Computed values

formula, symmetry, functional, result
PbDy2Te4, P2/m, r2SCAN+rVV10, shear modulus G 24 GPa; E 60 GPa
monoclinic Hf₂Zr₂C₃, C2/m, r2SCAN meta-GGA, magnetic moment 0.00 μB/atom